{"compound": "HfZrO4", "space_group": "Pc", "system": "Ta on Hf's site next to Y on Zr's site, polar orthorhombic phase, Hf and Zr in alternate (001) planes, charge +1, spin 1/2, about C1 symmetry, nucleus: Zr with 7 O at 1.98 to 2.32 Å, 3.1 Å from the atom with the most spin", "method": "DFT-HSE06", "remark": "a lower, rearranged state exists; the isotropic part is numerically unsure by about 3 MHz; the isotropic part lacks core polarization", "⁹¹Zr principal hyperfine coupling constant of smallest magnitude [MHz]": 2.56, "⁹¹Zr hyperfine interaction tensor eigenvalue of second-largest magnitude [MHz]": 3.32, "⁹¹Zr principal hyperfine coupling constant of largest magnitude [MHz]": 3.50}